DFT results

I4/mmm hafnium dihydride (101) grown on P4mm barium titanate (100) by r2SCAN+rVV10 (remark: this method failed a lab check: work of separation) → work of separation 2.07 J/m²